Formula; Symmetry; Case; Theory; Result
Nb4 S3 Se5; P3m1; -2.4% uniaxial deformation along [1-100]; r2SCAN+D3(BJ); "density of states within about 0.4 eV of the Fermi energy 0.693 states/eV per atom; E_strained − E_unstrained 5.366 meV per atom; uniaxial normal stress (compression negative) -3.445 GPa"
Ag1 Au3 Pd6 Sn2; Cm; -; HSE06 hybrid DFT; density of states within about 0.4 eV of the Fermi energy 0.246 states/eV per atom